DFT results

## HfWS3Se [P3m1]
LDA (VWN) results
Fermi-level density of states: 0.256 states/eV per atom

## trigonal MoWSb<sub>2</sub> [P-3m1, no. 164]
PW91 results
remark: doubtful
Fermi-level density of states: 0.459 states/eV per atom
average Fermi velocity: 3.855 10⁵ m/s

## Cu5NiSn2 [Amm2], at 2.5 GPa
DFT-LDA results
Fermi-level density of states: 0.378 states/eV per atom

## rock-salt YP
vdW-DF2 results
Fermi-level density of states: 0.082 states/eV per atom

## TiV3O6 [R3], +1% biaxial strain in the (0001) plane, other dimensions held
DFT (PBEsol) results
Fermi-level density of states: 0.629 states/eV per atom
electron spin polarization in an energy window around E<sub>F</sub>: 34.07 %
maximum spin magnetic moment on a single atom: 1.269 μB
total energy per atom referenced to zero strain: 2.961 meV atom⁻¹
mean biaxial stress (tension positive): 4.626 GPa

## tetragonal Co<sub>2</sub>GaAl [P4/mmm, no. 123]
DFT (PBEsol) results
Fermi-level density of states: 0.534 states/eV per atom
average Fermi velocity: 2.543 10⁵ m/s

## B1 ScSb
DFT (PBEsol) results
Fermi-level density of states: 0.176 states/eV per atom
average Fermi velocity: 6.875 10⁵ m/s

## WC-type NbN
AM05 results
Fermi-level density of states: 0.116 states/eV per atom
total energy with respect to the P63/mmc structure: -31.09 meV atom⁻¹

## orthorhombic PtRu<sub>2</sub>GaAl<sub>2</sub> [Cmmm, no. 65], cell parameters taken from PtNi<sub>2</sub>GaAl<sub>2</sub>
DFT (PBEsol) results
Fermi-level density of states: 0.219 states/eV per atom

## Mn3Co3AsSbP [P-6], at 7.5 GPa
DFT (PBE) results
Fermi-level density of states: 0.525 states/eV per atom
electron spin polarization in an energy window around E<sub>F</sub>: -63.24 %
maximum spin magnetic moment on a single atom: 2.782 μB

## RhCo [P-6m2], +1% biaxial strain in the (11-20) plane
DFT (PBE) results
Fermi-level density of states: 1.014 states/eV per atom
average Fermi velocity: 3.768 10⁵ m/s
electron spin polarization in an energy window around E<sub>F</sub>: -33.89 %
maximum spin magnetic moment on a single atom: 1.972 μB
total energy per atom referenced to zero strain: 3.433 meV atom⁻¹
mean biaxial stress (tension positive): 4.276 GPa

## TiMoS4 [P-6m2], at 6 GPa
PBE+D3(BJ) results
Fermi-level density of states: 0.300 states/eV per atom

## trigonal W<sub>2</sub>NbC<sub>3</sub> [P-3m1, no. 164]
DFT (PBE) results
Fermi-level density of states: 0.423 states/eV per atom

## GaAlNAs [Pmm2], on the lattice of GaAlNP
TPSS results
Fermi-level density of states: 0.144 states/eV per atom

## tetragonal Ta<sub>2</sub>Si [I4/mcm, no. 140], (100) plane strained biaxially by +1%
DFT-LDA results
Fermi-level density of states: 0.531 states/eV per atom
total energy per atom referenced to zero strain: 3.384 meV atom⁻¹
mean biaxial stress (tension positive): 3.408 GPa

## B4C2Ge [R3m], at 3 GPa
DFT (PBE) results
remark: doubtful
Fermi-level density of states: 0.202 states/eV per atom

## tetragonal SrHfBi<sub>2</sub>Sb<sub>4</sub> [P4/mmm, no. 123], at p = 3 GPa
DFT (PBEsol) results
remark: doubtful: the k-mesh, or the interpolation on it, may be too coarse
Fermi-level density of states: 0.742 states/eV per atom

## Mo2GeC [P3m1]
DFT-LDA results
remark: doubtful
Fermi-level density of states: 0.337 states/eV per atom

## rhombohedral CSi<sub>3</sub> [R3m, no. 160]
DFT-LDA results
Fermi-level density of states: 0.206 states/eV per atom
average Fermi velocity: 8.049 10⁵ m/s

## cubic Sn<sub>7</sub>Ge [P-43m, no. 215]
DFT (PBEsol) results
Fermi-level density of states: 0.077 states/eV per atom

## trigonal PbSiGe<sub>2</sub> [P3m1, no. 156], (0001) plane strained biaxially by -1.5%
r2SCAN meta-GGA results
Fermi-level density of states: 0.214 states/eV per atom

## NbP [P-6m2]
DFT (PBE) results
Fermi-level density of states: 0.221 states/eV per atom
average Fermi velocity: 3.502 10⁵ m/s

## cubic Ni<sub>2</sub>AgSn [Fm-3m, no. 225], (111) plane strained biaxially by +1.6%
optB88-vdW results
Fermi-level density of states: 0.591 states/eV per atom
average Fermi velocity: 6.068 10⁵ m/s

## tetragonal RuO<sub>2</sub> [I4<sub>1</sub>/amd, no. 141]
LAK results
Fermi-level density of states: 0.464 states/eV per atom

## tetragonal FeRu<sub>3</sub>Zn<sub>2</sub>Ge<sub>2</sub> [I4mm, no. 107]
DFT (PBE) results
Fermi-level density of states: 0.836 states/eV per atom
electron spin polarization in an energy window around E<sub>F</sub>: -58.96 %
maximum spin magnetic moment on a single atom: 2.145 μB

## cubic AlRe<sub>3</sub> [Fm-3m, no. 225]
DFT-LDA results
remark: doubtful
Fermi-level density of states: 0.950 states/eV per atom
average Fermi velocity: 3.341 10⁵ m/s

## LaAg5 [P6/mmm]
RPBE results
Fermi-level density of states: 0.528 states/eV per atom

## rhombohedral Ge<sub>3</sub>C [R3m, no. 160]
DFT-LDA results
Fermi-level density of states: 0.141 states/eV per atom

## cubic CaRuO<sub>3</sub> [Pm-3m, no. 221]
DFT (PBE) results
Fermi-level density of states: 0.386 states/eV per atom
electron spin polarization in an energy window around E<sub>F</sub>: -9.62 %
G<sub>Hill</sub>: 66.68 GPa
Young's modulus E in the Hill approximation: 176.3 GPa
single-crystal elastic constant C11: 306.8 GPa
single-crystal elastic constant C12: 94.01 GPa

## RbYMo2O6 [P4/mmm]
DFT (PBE) results
Fermi-level density of states: 0.378 states/eV per atom

## WSbI [P-6m2], on the lattice of WAsI
DFT-LDA results
Fermi-level density of states: 0.911 states/eV per atom

## tetragonal Ca<sub>2</sub>TiNbO<sub>6</sub> [P4/mmm, no. 123]
DFT (PBE) results
Fermi-level density of states: 0.208 states/eV per atom